DFT results

According to HISS, Li on Zn's site next to a vacancy of In in InGaZnO4 (P2/m) (with its cations ordered, on the In site with 6 O neighbours at a mean 2.19 Å, net spin 1 μB at charge -1 and 2 μB at charge -2, in a metastable form at charge -1) (remark: may be a broken-symmetry spin state; one charge is never the lowest (negative U); this method missed its lab check) has a trap level E_t − E_v (−/2−) of 1.41 eV and a trap depth E_c − E_t (−/2−) of 2.63 eV.
According to rev-vdW-DF2 on r2SCAN+rVV10 geometries, one Kr atom in low-density amorphous form of SiO₂ (lowest-energy interstitial site of one cell, centre 3.53 Å from the nearest pristine host atom, shortest contact with the host Kr···O 3.54 Å) (remark: not checked against measurements; the glass is a bond-switching model) has an E_sol (vs. free gas, < 0 if bound) of -0.28 eV.